DFT results

| compound | symmetry | method | result | experimental value |
|---|---|---|---|---|
| Ca4OCl6 | P63mc | r²SCAN+rVV10 | volumetric mass density 2.71 g/cc; decomposition energy (negative if stable) -32 meV per atom; atomization energy per atom 4.71 eV atom⁻¹ | - |
| FeMn<sub>2</sub>NaO<sub>4</sub> | I-42m, tetragonal | r²SCAN+U | volumetric mass density 3.97 g/cc; decomposition energy (negative if stable) 16 meV per atom | - |
| W<sub>3</sub>Ti<sub>5</sub>B<sub>4</sub>N<sub>4</sub> | Pmm2, orthorhombic | DFT-r2SCAN | volumetric mass density 9.27 g/cc; atomization energy per atom 6.95 eV atom⁻¹; density of states at the Fermi level 0.36 per eV per atom | - |
| NaLaAs2 | Cmcm | DFT-PBE | volumetric mass density 4.91 g/cc; decomposition energy (negative if stable) 187 meV per atom; atomization energy per atom 3.61 eV atom⁻¹; density of states at the Fermi level 0.42 per eV per atom | - |
| Cu<sub>7</sub>Ti<sub>5</sub>B<sub>8</sub> | Pmmm, orthorhombic | DFT-PBE | volumetric mass density 6.25 g/cc; decomposition energy (negative if stable) 34 meV per atom; atomization energy per atom 5.68 eV atom⁻¹; density of states at the Fermi level 0.32 per eV per atom | - |
| IrNi<sub>4</sub>CeAs<sub>3</sub> | Cmc2<sub>1</sub>, orthorhombic | DFT-PBE | volumetric mass density 9.45 g/cc; decomposition energy (negative if stable) 51 meV per atom; atomization energy per atom 4.91 eV atom⁻¹; density of states at the Fermi level 1.11 per eV per atom | - |
| digallium pentatelluride (Ga<sub>2</sub>Te<sub>5</sub>) | I4/m, tetragonal | DFT-PBE | volumetric mass density 5.49 g/cc; decomposition energy (negative if stable) 6 meV per atom; atomization energy per atom 2.71 eV atom⁻¹ | density = 5.85 g/cm³ (tetragonal, single crystal, directly measured density) |
| Tl<sub>3</sub>Cs<sub>2</sub>I<sub>6</sub>Br | P4mm, tetragonal | r²SCAN+rVV10 | volumetric mass density 5.19 g/cc; decomposition energy (negative if stable) 38 meV per atom; atomization energy per atom 2.55 eV atom⁻¹ | - |
| copper(I) vanadate (Cu<sub>3</sub>VO<sub>4</sub>) | I-42m, tetragonal | DFT-PBE | volumetric mass density 5.34 g/cc; decomposition energy (negative if stable) 57 meV per atom; atomization energy per atom 4.73 eV atom⁻¹ | - |
| WMg<sub>2</sub>Te<sub>2</sub>Cl<sub>4</sub> | R3m, rhombohedral | DFT-r2SCAN | volumetric mass density 4.71 g/cc; decomposition energy (negative if stable) 16 meV per atom; atomization energy per atom 3.80 eV atom⁻¹ | - |
| KSi<sub>2</sub>As<sub>2</sub> | C2/m, monoclinic | DFT-r2SCAN | volumetric mass density 3.28 g/cc; decomposition energy (negative if stable) 13 meV per atom; atomization energy per atom 3.55 eV atom⁻¹ | - |
| beryllium fluoride (BeF<sub>2</sub>) | I-4, tetragonal | DFT-PBE | volumetric mass density 1.30 g/cc; decomposition energy (negative if stable) 41 meV per atom; atomization energy per atom 5.23 eV atom⁻¹ | BeF2 (amorphous, glass): density = 1.982 g/cm³; BeF2 (phase not stated): cohesive energy = 5.13 eV per atom (heats of formation) |